hybrid DFT (HSE06) gives rhombohedral HgSbAs (11$\bar{2}$0) (R3m) (7.8 Å thick film) an ionization energy of 5.09 eV.